Calculated properties

Crystal & Symmetry & Case & Functional & Remark & ΔE$_f$ [eV] \\
\hline
Y$_3$CuAl$_3$Ge$_2$ & #157 & neutral yttrium vacancy (V$_{Y}$), 27-atom supercell, referenced to the pure elements & PBEsol & - & 3.2 \\
In$_7$P$_6$Sb & #1 & neutral phosphorus vacancy (V$_{P}$) (site 6 of 6), 28-atom supercell, referenced to the pure elements & PBEsol & - & 2.5 \\
La$_2$Cu$_3$PtGe$_4$ & #115 & neutral germanium antisite on the copper site (Ge$_{Cu}$) (4-fold site), 30-atom supercell, referenced to the pure elements & SG4 & doubtful: it includes the strain energy of another functional's geometry & 0.0 \\
K$_3$H$_2$F & #139 & neutral hydrogen vacancy (V$_{H}$), 30-atom supercell, referenced to the pure elements & BLYP & doubtful: it includes the strain energy of another functional's geometry & 1.3 \\
MgMoF6 & R-3 & neutral Mg vacancy, 32-atom cell, from the pure elements & r2SCAN & doubtful: it relaxed to a cell whose proportions differ from the given one's by over 8% & 6.2 \\
BaCu$_2$Al$_3$ & #191 & neutral copper vacancy (V$_{Cu}$), 36-atom supercell, referenced to the pure elements & r2SCAN & - & 0.8 \\
Mn$_4$Co$_3$Ni & #123 & neutral cobalt antisite on the manganese site (Co$_{Mn}$) (next to 4 Co and 4 Ni), 32-atom supercell, referenced to the pure elements & PBEsol & - & 0.4 \\
HfAuCu4 & F-43m & neutral Cu vacancy, 24-atom cell, from the pure elements & r2SCAN-L & doubtful: it includes the strain energy of another functional's geometry & 0.8 \\